First-principles data

With vdW-DF2, we obtain for Fe5Pt2Ni4Ag (Pmm2, #25) (+0.75% shear strain between [010] and [001]) a net spin moment of 1.39 Bohr magnetons per atom.